GeSi2O6 in C2/c | r²SCAN | heat of formation: -2.54 eV atom⁻¹
AgK15N16O16F32 in Cm | r²SCANh | calculated fundamental gap including spin–orbit effects: 2.88 eV | calculated density: 2.40 g/cm³ | decomposition energy (negative if stable): 25 meV per atom
BiPt4Pd4 in I4/mmm, (211) surface plane | r²SCAN+rVV10 | surface energy σ: 1.91 J m⁻²
Al6F19 in P1 | an optimally tuned hybrid (PBE-based) | optimally tuned αSR: 48.3 % | Wannier spread Ω of the orbital used for tuning: 0.52 Å²
Sn8PdZn15O32 in C2/m | HSEsol | heat of formation: -1.60 eV atom⁻¹
Zn17ScLa17GeSi18 in Pmm2 | LDA | V/N: 20.9 Å^3/atom
RbMnZnAs2 in Cccm | r²SCAN | calculated density: 4.78 g/cm³ | decomposition energy (negative if stable): 17 meV per atom | crystal binding energy relative to isolated atoms: 2.77 eV atom⁻¹ | DOS at EF: 0.17 per eV per atom
SnNi15Hf4 in P4/mmm | r²SCAN | heat of formation: -0.41 eV atom⁻¹
Ni4Sr6NaO15 in R32 | r²SCAN | V/N: 12.5 Å^3/atom
SnAl4O8 in C2/m, (20-1) surface plane, on: cation | r²SCAN | Ead of H2O on a metal(loid) cation: -1.02 eV | Ead of NH3 on a metal(loid) cation: -1.22 eV | adsorption energy difference (H2O minus NH3) at a metal or metalloid cation site: 0.20 eV
PtZrGe in F-43m, pair: Ge Zr | PET-MAD, in a cluster expansion on structures that the potential relaxed and DFT didn't | antisite concentration at 1000 K from a cluster expansion fitted to a machine-learned potential: 0.0 % | ordering energy from an MLIP-based cluster expansion: 441 meV per atom
Co2UB2 in I4/mmm | PBEsol | calculated density: 11.72 g/cm³ | decomposition energy (negative if stable): 70 meV per atom | DOS at EF: 0.85 per eV per atom